Computed values

PET-OMat-S+D3(BJ) (machine-learned potential) gives trigonal CdTe2Zn (P3m1, #156) (pressurized to 6 GPa) a V/N of 28.1 Å3/atom. PBE+D3(BJ) gives hexagonal MoSSe (P-6m2, #187) (+2% isotropic strain within the (0001) plane) (remark: doubtful) an average electronic part of the relative permittivity of 14.08.